Computed values

With r2SCAN on r2SCAN+rVV10 geometries, we obtain for a Cl atom (bonded to Si; accepting 2 H bonds from O; one of 2 alike) of intact adsorbed SiH2Cl2 on AlN(0001) with 0.75 ML OH and 0.25 ML H2O together capping every top Al atom (adsorbed at a surface density of 1.00 × 10¹⁴ per cm²) (remark: the slab has an unscreened polarization field; the surface is metastable, as it has a lower form; at best metastable, as a reacted form is lower; a bond of the surface opens) a Bader charge of Cl (ground state) of -0.75 e, a Bader charge of Cl (with the core hole, counting its charge) of 0.01 e and an adsorbate's gain of Bader electrons with the core hole (which overstates the charge transfer) of 0.16. With r2SCAN on r2SCAN+rVV10 geometries, we obtain for a Cl atom (bonded to Hf of the surface; accepting 3 H bonds from O) of reacted HCl (split into Cl (on Hf) and H (on O)) on hydroxylated (-111) facet of m-HfO2 bearing 2.3 terminal and 2.3 bridging OH groups plus 2.3 adsorbed H2O per nm² (adsorbed at a surface density of 0.76 × 10¹⁴ per cm²) (remark: other products may be lower) a Bader charge of Cl (ground state) of -0.73 e, a Bader charge of Cl (with the core hole, counting its charge) of 0.02 e and an adsorbate's gain of Bader electrons with the core hole (which overstates the charge transfer) of 0.24. Calculations on a Cl atom (in Cl3Zr; bonded to Zr) of the adsorbed product of the step O-H* + ZrCl4 → O-ZrCl3* + HCl on hydroxylated h-La2O3(0001) with 10.0 OH nm⁻² (adsorbed at a surface density of 0.83 × 10¹⁴ per cm²) with r2SCAN on r2SCAN+rVV10 geometries (remark: one of several forms of this termination; the surface is metastable, as it has a lower form; the product may have lower forms) yield a Bader charge of Cl (ground state) of -0.73 e. Calculations on a Cl atom (bonded to 2 Cu of the surface) of the adsorbed product of the step MoO2Cl2 → MoO2Cl* + Cl* on clean Cu(110) (adsorbed at a surface density of 0.93 × 10¹⁴ per cm²) with r2SCAN on r2SCAN+rVV10 geometries (remark: not fully relaxed in its magnetic state; the product may have lower forms) yield a Bader charge of Cl (ground state) of -0.55 e, a Bader charge of Cl (with the core hole, counting its charge) of 0.00 e and an adsorbate's gain of Bader electrons with the core hole (which overstates the charge transfer) of 0.54. With r2SCAN on r2SCAN+rVV10 geometries, we obtain for a Cl atom (bonded to Si of the surface) of reacted BCl3 (split into BCl2 (on Si) and Cl (on Si)) on unpassivated Si(111) surface in the 2×2 adatom–rest-atom structure (adsorbed at a surface density of 0.65 × 10¹⁴ per cm²) (remark: the real surface's full reconstruction is left out; other products may be lower) a Bader charge of Cl (ground state) of -0.75 e, a Bader charge of Cl (with the core hole, counting its charge) of -0.03 e and an adsorbate's gain of Bader electrons with the core hole (which overstates the charge transfer) of 0.27. With DFT (r2SCAN), we obtain for a defect pair of a substitutional Cl impurity at the C site and a substitutional Sc impurity at the Si site in 4H-SiC (4H polytype, charge -2, on the C site with 4 Si at 1.88 to 1.90 Å and the Si site with 4 C at 1.88 to 1.89 Å, atom: Cl with 3 Si at 2.12 to 2.57 Å and 1 Sc at 2.31 Å, part of the defect) a Bader charge of Cl (ground state) of -0.85 e.